First-principles data

SOGGA predicts that Au2 Nb1 Zn3 (101) in #123 (8.3 Å film) has a calculated electronic band gap of 0.00 eV.
PBEsol gives the (100) surface of PtPd8Zn2 in C2/m (13.4 Å film) a surface energy per unit area of 2.02 J/m^2.
r²SCAN+rVV10 predicts that Cu1 Ti3 (110) in #123 (6.1 Å film) has a work function φ of 4.05 eV.
r²SCAN+SOC predicts that rock-salt indium monotelluride (remark: doubtful) has a DOS near EF (about ±0.4 eV) of 0.475 states/eV per atom.
HSE06 predicts that an yttrium atom occupying a barium lattice site in Ba1 Mg2 Si2 in #139 (1 in 5) has a substitution energy of 0.56 eV.
optPBE-vdW predicts that Al3 In1 P3 Sb1 in #160 has an electron effective mass m* of 0.34 mₑ.
vdW-DF3-opt1 predicts that Ag2 Pd9 Pt1 in #123 has a DOS near EF (about ±0.4 eV) of 1.357 states/eV per atom.
r2SCAN predicts that the (110) surface of Fe2PtPd in P4/mmm (9.5 Å film) (remark: doubtful: it includes the strain energy of another functional's geometry) has a surface energy per unit area of 2.11 J/m^2.
PET-OMat-S (machine-learned potential) predicts that Nb2 V1 W1 in #225 has a modulus of rigidity (Hill average) of 23.54 GPa, an E_Hill of 67.83 GPa, a second-order elastic constant C11 of 265.1 GPa, a second-order elastic constant C12 of 155.0 GPa, a second-order elastic constant C44 of 12.21 GPa and a ν_VRH of 0.441.
r2SCAN gives a neutral silicon interstitial in C1 Ge6 Si5 Sn2 in #1 (28-atom cell, from the pure elements) (remark: doubtful: it includes the strain energy of another functional's geometry) a formation enthalpy of 0.66 eV.
r²SCAN+D3(BJ) gives Re1 S7 Se1 W3 in #156 a lattice parameter a of 3.167 Å and a unit cell dimension c of 25.05 Å.
HSE06 gives Hg1 Te2 Zn1 (010) in #33 (8.9 Å film) a calculated electronic band gap of 2.10 eV.